DFT results

When neutral Cu on the Al site (site 1 of 5) in TiCuAl5 (#160) (cell size N_atoms = 28) is calculated with r²SCAN, the average nearest-neighbor outward relaxation at the defect site is -0.022 Å and the maximum host-atom displacement Δr_max is 0.062 Å.